Simulation summary

G₀W₀@r2SCAN (with r2SCAN's spin-orbit coupling added) run on ordered In0.5Al0.5N (Pna21) finished: computed least direct gap by G0W0 with spin-orbit coupling = 3.07 eV, computed excess of the least direct gap over the band gap by G0W0 with spin-orbit coupling = 0.00 eV
G₀W₀@r2SCAN (with r2SCAN's spin-orbit coupling added) run on 2H-WTe2 (P63/mmc) finished: computed least direct gap by G0W0 with spin-orbit coupling = 1.07 eV, computed excess of the least direct gap over the band gap by G0W0 with spin-orbit coupling = 0.01 eV
G₀W₀@r2SCAN (with r2SCAN's spin-orbit coupling added) run on BeZnSe2 (I-42d) finished: computed least direct gap by G0W0 with spin-orbit coupling = 4.02 eV, computed excess of the least direct gap over the band gap by G0W0 with spin-orbit coupling = 0.00 eV
G₀W₀@r2SCAN (with r2SCAN's spin-orbit coupling added) run on W2SiS6 (P-3m1) finished: computed least direct gap by G0W0 with spin-orbit coupling = 1.80 eV, computed excess of the least direct gap over the band gap by G0W0 with spin-orbit coupling = 0.55 eV
G₀W₀@r2SCAN (with r2SCAN's spin-orbit coupling added) run on B-niobia (C2/c) finished: computed least direct gap by G0W0 with spin-orbit coupling = 4.33 eV, computed excess of the least direct gap over the band gap by G0W0 with spin-orbit coupling = 0.13 eV
G₀W₀@r2SCAN (with r2SCAN's spin-orbit coupling added) run on In2SiSe (I-42d) finished: computed least direct gap by G0W0 with spin-orbit coupling = 0.98 eV, computed excess of the least direct gap over the band gap by G0W0 with spin-orbit coupling = 0.00 eV
G₀W₀@r2SCAN (with r2SCAN's spin-orbit coupling added) run on GaHgSi5As3 (P1) finished: computed least direct gap by G0W0 with spin-orbit coupling = 1.90 eV, computed excess of the least direct gap over the band gap by G0W0 with spin-orbit coupling = 0.48 eV
G₀W₀@r2SCAN (with r2SCAN's spin-orbit coupling added) run on garnet-type calcium scandium germanate finished: computed least direct gap by G0W0 with spin-orbit coupling = 6.49 eV, computed excess of the least direct gap over the band gap by G0W0 with spin-orbit coupling = 0.03 eV
G₀W₀@r2SCAN (with r2SCAN's spin-orbit coupling added) run on NH4GeBO4 (Pna21) finished: computed least direct gap by G0W0 with spin-orbit coupling = 7.66 eV, computed excess of the least direct gap over the band gap by G0W0 with spin-orbit coupling = 0.00 eV
G₀W₀@r2SCAN (with r2SCAN's spin-orbit coupling added) run on Al2Au2SrBa2O5 (I212121) finished: computed least direct gap by G0W0 with spin-orbit coupling = 3.16 eV, computed excess of the least direct gap over the band gap by G0W0 with spin-orbit coupling = 0.10 eV
G₀W₀@r2SCAN (with r2SCAN's spin-orbit coupling added) run on Sr3PbSeS3 (P4/mmm) finished: computed least direct gap by G0W0 with spin-orbit coupling = 1.20 eV, computed excess of the least direct gap over the band gap by G0W0 with spin-orbit coupling = 0.00 eV
G₀W₀@r2SCAN (with r2SCAN's spin-orbit coupling added) run on ordered BeTe0.25S0.75 (I-42m) finished: computed least direct gap by G0W0 with spin-orbit coupling = 3.78 eV, computed excess of the least direct gap over the band gap by G0W0 with spin-orbit coupling = 0.06 eV